Calculated properties

| formula | symmetry | system | method | calculated bandgap energy [eV] | experiment |
|---|---|---|---|---|---|
| RbScTe2 | #166 | (11-20) face, 8.5 Å film | HISS | 2.46 | - |
| inverse Heusler Fe2CoGe | - | (1 1 0) face, 6.0 Å film | DFT-HSE06 | 0.00 | - |
| Ru2NiGeSi2 | #123 | (1 1 0) face, 4.2 Å film | vdW-DF2 | 0.00 | - |
| CsSrBi | P4/nmm | - | DFT-HSE06 | 1.32 | - |
| Y6Rh5Pd | #65 | - | DFT-HSE06 | 0.00 | - |
| WPt5Zn4 | #123 | (1 0 1) face, 5.5 Å film | DFT-HSE06 | 0.00 | - |
| Ti3SnC | #221 | - | DFT-HSE06 | 0.00 | - |
| TaSeS | Cm | - | MS-PBEl | 0.00 | TaSeS (phase not stated): band gap = 0 eV (a metal, no gap) |
| Ag2SnS2Se | #36 | (1 0 0) face, 6.1 Å film | DFT-r2SCAN | 1.76 | - |
| Ca2In2Bi3 | #12 | (1 0 0) face, 8.1 Å film | DFT-HSE06 | 0.00 | - |
| Co2Ni3Al2 | C2/m | (110) surface, 9.8 Å film | DFT-r2SCAN | 0.00 | - |
| Ti5Nb2 | C2/c | (001) surface, 5.4 Å film | DFT-PBEsol | 0.00 | - |